## caesium chloride (CsCl) [Pm-3m], (1 1 0) face, film 8.4 angstroms in thickness
HSE06@PBE results
computed band-gap energy: 5.6 eV
lab value: bulk CsCl (Pm-3m): band gap 8.3 eV

## ordered W0.75Mo0.25 [Immm]
SevenNet-l3i5 (machine-learned potential) results
average volume per atom: 16 Å³ per atom

## Al6PSb5 [Pm]
PBEsol results
electron band mass: 0.17 m_0

## Sc4AlInN6 [Pm]
HSE06 results
remark: doubtful: it includes the strain energy of another functional's geometry
formation energy referenced to the P21/m phases of Sc2InN3 and Sc2AlN3: 27.46 meV/atom

## MgPb2S2Se [C2/m], Al-for-Mg substitution (Al_Mg), 1 out of 5
PBE results
lattice constant a: 7.059 Å
lattice constant b: 12.78 Å
unit-cell parameter c: 3.978 Å
average of the 6 shortest interatomic distances from the doping site: 2.587 Å
volumetric strain based on volume per atom: -0.857 %

## Zr2TiSe6, neutral Zr vacancy defect (Vac_Zr) in a sheet, calculated in a cell of 36 atoms
PBE results
WF: 6.0 eV

## ordered MoSe1.75S0.25, two-dimensional crystal
PBEsol results
lattice constant a: 6.499 Å
separation of the outermost nuclei along the surface normal: 3.371 Å

## TaSi3C4 [P3m1], neutral antisite Ta on the Si sublattice (Ta_Si) (site 1 of 3), 32-atom supercell, referenced to the pure elements
AM05 results
remark: doubtful: it includes the strain energy of another functional's geometry
energy of formation: 2.0 eV

## ordered NbAs0.5P0.5 (0 1 0) surface [Imm2], film 5.1 angstroms in thickness
PBEsol results
specific surface energy: 2.8 J/m^2

## TaMoN2 [P-3m1], neutral Mo vacancy defect (Vac_Mo), 36-atom supercell, referenced to the pure elements
PET-OMat-S (machine-learned potential) results
energy of formation: 1.3 eV

## CsKHCl [P4mm]
r²SCAN results
lattice constant a: 4.414 Å
unit-cell parameter c: 7.007 Å

## 4H-SiC [P63mc], neutral Si-on-C antisite (site 1 of 2), 32-atom cell
PBEsol results
avg. 1NN radial relaxation around the defect (+ outward, − inward): 0.224 Å
max. displacement of host atoms: 0.291 Å

## Hf2Sn3S7Se3 [P3m1]
PBE+D3(BJ) results
E_f: -0.9 eV per atom

## BiSbTe3 [P2/m], two-dimensional crystal, N = 2 layers
PBE+D4 results
electron affinity: 4.3 eV

## MoSSe [Pnma], sheet, 3 layers
CHGNet 0.3.0+D3(BJ) (machine-learned potential) results
cleavage energy: 0.5 J/m^2

## TaWMo2N4 [P2/m], neutral W-on-Mo antisite (site 1 of 2), 32-atom cell, from the pure elements
PBEsol results
energy of formation: 0.5 eV